DFT results

At the ωB97X-D3(BJ) level, gaseous TaF5(SMe2)⁺ (doublet, in loosely held pieces, cation of: (dimethyl sulfide)pentafluorotantalum) shows a Hirshfeld charge on Ta of 1.07 e, a least positive Hirshfeld charge at a single F center of -0.25 e, a most positive Hirshfeld charge on a single F atom of -0.17 e, a spin population (Hirshfeld) of the tantalum atom of 0.00, a lowest Hirshfeld spin population (N_α − N_β) on one F atom of 0.00 and a highest Hirshfeld spin population among the fluorine atoms of 0.03.
At the ωB97X-D3(BJ) level, gaseous TaH5⁻ (doublet, anion of: tantalum pentahydride) shows a Hirshfeld charge on Ta of 0.09 e, a least positive Hirshfeld charge at a single H center of -0.22 e, a most positive Hirshfeld charge on a single H atom of -0.19 e, a spin population (Hirshfeld) of the tantalum atom of 0.93, a lowest Hirshfeld spin population (N_α − N_β) on one H atom of 0.00 and a highest Hirshfeld spin population among the hydrogen atoms of 0.02.
At the ωB97X-D3(BJ) level, gaseous Ta(allyl)Cl4 (name: (allyl)tetrachlorotantalum) shows a Hirshfeld charge on Ta of 0.58 e, a Hirshfeld charge of the allyl group of 0.03 e, a least positive Hirshfeld charge at a single Cl center of -0.17 e and a most positive Hirshfeld charge on a single Cl atom of -0.12 e.
At the ωB97X-D3(BJ) level, gaseous Ta(NtBu)Br3 (name: tribromo(tert-butylimido)tantalum) shows a Hirshfeld charge on Ta of 0.53 e, a NtBu Hirshfeld charge of -0.14 e and a Hirshfeld charge on each Br atom of -0.13 e.